Calculations on Ba2RuPtP (P4/nmm) with r2SCAN+rVV10 yield an imaginary dielectric function ε2 (interband only) at 0.5 eV of 26, an imaginary dielectric function ε2 (interband only) at 0.75 eV of 25, an imaginary dielectric function ε2 (interband only) at 1 eV of 12, an imaginary dielectric function ε2 (interband only) at 1.25 eV of 12, an imaginary dielectric function ε2 (interband only) at 1.5 eV of 11 and an imaginary dielectric function ε2 (interband only) at 2 eV of 7.6.

With r2SCAN, we obtain for SmRe2 (P63/mmc) an imaginary dielectric function ε2 (interband only) at 0.5 eV of 93, an imaginary dielectric function ε2 (interband only) at 0.75 eV of 87, an imaginary dielectric function ε2 (interband only) at 1 eV of 58, an imaginary dielectric function ε2 (interband only) at 1.25 eV of 52, an imaginary dielectric function ε2 (interband only) at 1.5 eV of 39 and an imaginary dielectric function ε2 (interband only) at 2 eV of 27.

Calculations on SmAgAs2 (Pnma) with r2SCAN yield an imaginary dielectric function ε2 (interband only) at 0.5 eV of 15, an imaginary dielectric function ε2 (interband only) at 0.75 eV of 11, an imaginary dielectric function ε2 (interband only) at 1 eV of 12, an imaginary dielectric function ε2 (interband only) at 1.25 eV of 16, an imaginary dielectric function ε2 (interband only) at 1.5 eV of 19 and an imaginary dielectric function ε2 (interband only) at 2 eV of 18.

With r2SCAN, we obtain for Pd2PtZn4 (Cmmm) an imaginary dielectric function ε2 (interband only) at 3 eV of 8.2 and an imaginary dielectric function ε2 (interband only) at 5 eV of 5.5.

Calculations on Rh7Ir2 (P-31m) with r2SCAN yield an imaginary dielectric function ε2 (interband only) at 0.5 eV of 142, an imaginary dielectric function ε2 (interband only) at 0.75 eV of 77, an imaginary dielectric function ε2 (interband only) at 1 eV of 57, an imaginary dielectric function ε2 (interband only) at 1.25 eV of 51, an imaginary dielectric function ε2 (interband only) at 1.5 eV of 48 and an imaginary dielectric function ε2 (interband only) at 2 eV of 35.

Calculations on PdAu2Te4 (Imma) with r2SCAN+rVV10 yield an imaginary dielectric function ε2 (interband only) at 0.5 eV of 43, an imaginary dielectric function ε2 (interband only) at 0.75 eV of 42, an imaginary dielectric function ε2 (interband only) at 1 eV of 41, an imaginary dielectric function ε2 (interband only) at 1.25 eV of 34, an imaginary dielectric function ε2 (interband only) at 1.5 eV of 24 and an imaginary dielectric function ε2 (interband only) at 2 eV of 14.

Calculations on Mg4In7Sn (P-1) with r2SCAN yield an imaginary dielectric function ε2 (interband only) at 0.5 eV of 239, an imaginary dielectric function ε2 (interband only) at 0.75 eV of 146, an imaginary dielectric function ε2 (interband only) at 1 eV of 85, an imaginary dielectric function ε2 (interband only) at 1.25 eV of 52, an imaginary dielectric function ε2 (interband only) at 1.5 eV of 38 and an imaginary dielectric function ε2 (interband only) at 2 eV of 19.

With r2SCAN, we obtain for SrMgSn (Pnma) an imaginary dielectric function ε2 (interband only) at 0.5 eV of 1.7, an imaginary dielectric function ε2 (interband only) at 0.75 eV of 1.2, an imaginary dielectric function ε2 (interband only) at 1 eV of 1.3, an imaginary dielectric function ε2 (interband only) at 1.25 eV of 4.1, an imaginary dielectric function ε2 (interband only) at 1.5 eV of 15 and an imaginary dielectric function ε2 (interband only) at 2 eV of 26.

Calculations on V6SnP (Pm-3) with r2SCAN yield an imaginary dielectric function ε2 (interband only) at 0.5 eV of 68, an imaginary dielectric function ε2 (interband only) at 0.75 eV of 55, an imaginary dielectric function ε2 (interband only) at 1 eV of 51, an imaginary dielectric function ε2 (interband only) at 1.25 eV of 47, an imaginary dielectric function ε2 (interband only) at 1.5 eV of 32 and an imaginary dielectric function ε2 (interband only) at 2 eV of 32.

Calculations on Nb4Zn (C2/m) with r2SCAN yield an imaginary dielectric function ε2 (interband only) at 3 eV of 19 and an imaginary dielectric function ε2 (interband only) at 5 eV of 14.

Calculations on GdRh5 (P6/mmm) with r2SCAN yield an imaginary dielectric function ε2 (interband only) at 3 eV of 15 and an imaginary dielectric function ε2 (interband only) at 5 eV of 7.2.

Calculations on Zr4FeRh (I422) with r2SCAN yield an imaginary dielectric function ε2 (interband only) at 3 eV of 16 and an imaginary dielectric function ε2 (interband only) at 5 eV of 9.5.

Calculations on LiSr2Pd4As3 (P-4m2) with r2SCAN yield an imaginary dielectric function ε2 (interband only) at 0.5 eV of 43, an imaginary dielectric function ε2 (interband only) at 0.75 eV of 30, an imaginary dielectric function ε2 (interband only) at 1 eV of 20, an imaginary dielectric function ε2 (interband only) at 1.25 eV of 19, an imaginary dielectric function ε2 (interband only) at 1.5 eV of 16 and an imaginary dielectric function ε2 (interband only) at 2 eV of 9.3.

Calculations on Cu5As (Cmme) with r2SCAN yield an imaginary dielectric function ε2 (interband only) at 0.5 eV of 93, an imaginary dielectric function ε2 (interband only) at 0.75 eV of 84, an imaginary dielectric function ε2 (interband only) at 1 eV of 58, an imaginary dielectric function ε2 (interband only) at 1.25 eV of 41, an imaginary dielectric function ε2 (interband only) at 1.5 eV of 30 and an imaginary dielectric function ε2 (interband only) at 2 eV of 19.

With r2SCAN, we obtain for Ca2Ni4AsP3 (P-4m2) an imaginary dielectric function ε2 (interband only) at 3 eV of 7.3 and an imaginary dielectric function ε2 (interband only) at 5 eV of 9.2.

Calculations on Mg2Zn5Ga3 (Ibam) with r2SCAN yield an imaginary dielectric function ε2 (interband only) at 3 eV of 19 and an imaginary dielectric function ε2 (interband only) at 5 eV of 3.1.

Calculations on Bi2InTe4 (R-3m) with r2SCAN+rVV10 yield an imaginary dielectric function ε2 (interband only) at 0.5 eV of 0.11, an imaginary dielectric function ε2 (interband only) at 0.75 eV of 0.85, an imaginary dielectric function ε2 (interband only) at 1 eV of 6.7, an imaginary dielectric function ε2 (interband only) at 1.25 eV of 31, an imaginary dielectric function ε2 (interband only) at 1.5 eV of 31 and an imaginary dielectric function ε2 (interband only) at 2 eV of 24.

With r2SCAN, we obtain for Sc4GaTeSe2 (P2/m) an imaginary dielectric function ε2 (interband only) at 3 eV of 6.6 and an imaginary dielectric function ε2 (interband only) at 5 eV of 8.3.

Calculations on Y3Pt2Ge4 (C2/m) with r2SCAN yield an imaginary dielectric function ε2 (interband only) at 0.5 eV of 52, an imaginary dielectric function ε2 (interband only) at 0.75 eV of 40, an imaginary dielectric function ε2 (interband only) at 1 eV of 30, an imaginary dielectric function ε2 (interband only) at 1.25 eV of 22, an imaginary dielectric function ε2 (interband only) at 1.5 eV of 18 and an imaginary dielectric function ε2 (interband only) at 2 eV of 16.

Calculations on Cu6Zn6Sn (Immm) with r2SCAN yield an imaginary dielectric function ε2 (interband only) at 3 eV of 10 and an imaginary dielectric function ε2 (interband only) at 5 eV of 4.9.

With r2SCAN, we obtain for La2PtGa (P21/m) an imaginary dielectric function ε2 (interband only) at 0.5 eV of 77, an imaginary dielectric function ε2 (interband only) at 0.75 eV of 52, an imaginary dielectric function ε2 (interband only) at 1 eV of 37, an imaginary dielectric function ε2 (interband only) at 1.25 eV of 29, an imaginary dielectric function ε2 (interband only) at 1.5 eV of 23 and an imaginary dielectric function ε2 (interband only) at 2 eV of 11.

With r2SCAN, we obtain for Sc4MgAgAl2 (R-3m) an imaginary dielectric function ε2 (interband only) at 3 eV of 9.9 and an imaginary dielectric function ε2 (interband only) at 5 eV of 7.1.

Calculations on Sr2Ca2Zn3 (R-3m) with r2SCAN yield an imaginary dielectric function ε2 (interband only) at 3 eV of 4.2 and an imaginary dielectric function ε2 (interband only) at 5 eV of 3.9.

Calculations on Pt7Cu3 (C2/m) with r2SCAN yield an imaginary dielectric function ε2 (interband only) at 3 eV of 11 and an imaginary dielectric function ε2 (interband only) at 5 eV of 4.6.

With r2SCAN, we obtain for Sc3Pt3Zn (Cmcm) an imaginary dielectric function ε2 (interband only) at 3 eV of 10 and an imaginary dielectric function ε2 (interband only) at 5 eV of 9.2.

With r2SCAN+rVV10, we obtain for Y4InAsTe2 (P2/m) an imaginary dielectric function ε2 (interband only) at 3 eV of 8.9 and an imaginary dielectric function ε2 (interband only) at 5 eV of 8.4.

Calculations on La3ZnO (Cmcm) with r2SCAN+rVV10 yield an imaginary dielectric function ε2 (interband only) at 3 eV of 4.9 and an imaginary dielectric function ε2 (interband only) at 5 eV of 5.3.

Calculations on La2RuGa2 (C2/m) with r2SCAN yield an imaginary dielectric function ε2 (interband only) at 3 eV of 13 and an imaginary dielectric function ε2 (interband only) at 5 eV of 7.1.

With r2SCAN, we obtain for Mg3Rh2Au (P4/mmm) an imaginary dielectric function ε2 (interband only) at 0.5 eV of 51, an imaginary dielectric function ε2 (interband only) at 0.75 eV of 55, an imaginary dielectric function ε2 (interband only) at 1 eV of 36, an imaginary dielectric function ε2 (interband only) at 1.25 eV of 35, an imaginary dielectric function ε2 (interband only) at 1.5 eV of 26 and an imaginary dielectric function ε2 (interband only) at 2 eV of 16.

With r2SCAN, we obtain for LiMgPdSn-type MnCoNiAl an imaginary dielectric function ε2 (interband only) at 0.5 eV of 5.6, an imaginary dielectric function ε2 (interband only) at 0.75 eV of 4.1, an imaginary dielectric function ε2 (interband only) at 1 eV of 4.9, an imaginary dielectric function ε2 (interband only) at 1.25 eV of 7.6, an imaginary dielectric function ε2 (interband only) at 1.5 eV of 9.6 and an imaginary dielectric function ε2 (interband only) at 2 eV of 21.

With r2SCAN, we obtain for Ca3Ag4 (R-3) an imaginary dielectric function ε2 (interband only) at 3 eV of 2.9 and an imaginary dielectric function ε2 (interband only) at 5 eV of 3.2.

Calculations on Ru2Rh4Pt3 (C2/m) with r2SCAN yield an imaginary dielectric function ε2 (interband only) at 3 eV of 16 and an imaginary dielectric function ε2 (interband only) at 5 eV of 4.1.